First-principles data

crystal, space group, system, method, remark, result
"Pt(CH2CHCH2)2 + Si2H6 → Pt(CH2CHCH2)(SiH3) + SiH3CH2CHCH2 (silylation, gas phase)", -, -, ωB97X-D3(BJ), -, "TS entropy at 298 K and 1 bar relative to separated reactants (singlet pathway, step 1 of 2) -172.3 J/(mol K); zero-point energy contribution to the transition-state enthalpy relative to the separated reactants (singlet pathway, step 1 of 2) 7.1 kJ/mol"
Fe(CH3N5)(OH)(H2O)4²⁺ (aq), -, "octahedral, sextet, ligand bound by 1 ring N, protonated at ring N; ligand, in any protonation state: 5-aminotetrazolate", ωB97M-V/SMD//B3LYP-D4 with no outer waters, -, q_IAO(Fe) 1.90 e; intrinsic atomic orbital charge on the 5-aminotetrazolate ligand 0.18 e; mean q_IAO per H₂O ligand 0.11 e; hydroxide ligand IAO charge -0.53 e; IAO charge on the most positive H 0.447 e; spin density condensed to the iron atom 4.31
"amorphous mixed oxide of indium, gallium and zinc in the atomic proportions 1:4:1", -, "Zn atom (neighbours O at 1.91, 1.98, 1.99 and 2.00 Å; nearest metal In at 2.99 Å; 2.2 Å from the defect) at an O vacancy (charge +1; the missing O was bonded to 2 Ga and 1 Zn; nearest metals Ga at 1.8 Å, Ga at 1.9 Å, Zn at 2.2 Å, Zn at 3.6 Å and Zn at 3.7 Å)", HSE06 on r2SCAN geometries, a learned potential made the glass; this form is never the stable one in HSE06, s contribution to the local spin moment in the PAW sphere -0.001 electrons; p-orbital spin population in the atom's PAW sphere 0.000 electrons; d-projected spin population within the atomic PAW sphere 0.006 electrons
PtAl, P213, "free-standing (100) slab, 0.73 nm thick,, 6 atomic layers, both faces Al/Pt-terminated and cut 0.92 Å above the next Al/Pt layer, 300 K, current along the less conductive in-plane <100> axis", RPBE on rescaled r2SCAN geometries, not checked against measurements, Sharvin conductance per unit width with EF shifted by -0.2 eV 4.84 G₀/nm; Sharvin conductance per unit width with EF shifted by -0.1 eV 4.76 G₀/nm; Sharvin conductance per unit width with EF shifted by +0.1 eV 4.54 G₀/nm; Sharvin conductance per unit width with EF shifted by +0.2 eV 4.25 G₀/nm
gaseous LuS⁺, -, cation of: lutetium monosulfide, ωB97M-V//ωB97X-D3(BJ), -, GS spin multiplicity 1
monoclinic ZrO2, P21/c, "C on O's site, charge +1, spin 1/2, on the O site with 3 Zr at a mean 2.09 Å, about C1 symmetry, nucleus: O with 1 C at 1.38 Å and 3 Zr at 2.13 to 2.80 Å, 1.38 Å from the atom with the most spin", DD-PBE0 on HSE06 geometries, this charge is never the stable one, ¹⁷O A_iso -13.1 MHz; ¹⁷O axial hyperfine parameter b with A∥ = a + 2b -20.2 MHz; ¹⁷O quadrupolar coupling constant CQ -7.36 MHz; net spin within the atom's Voronoi cell 0.120 electrons
2H-WSe2, -, substitutional Re on the W site (Re_W), DD-RSH-CAM, "spin-orbit coupling matters here, and is left out; less sure for a partly filled d or f shell; a charge may not be stable", (0/−) charge transition level above the VBM 1.44 eV; (0/−) charge transition level below the CBM 0.07 eV
gas-phase reaction CH3CH(CH3)NCCH2 → CH3CHCH2 + CH2CNH, -, -, PBE0-D3(BJ), not checked against measurements, "reaction enthalpy at 298 K 93.7 kJ/mol; ΔS_reaction (T = 298 K, P = 1 bar) 171 J/(mol K)"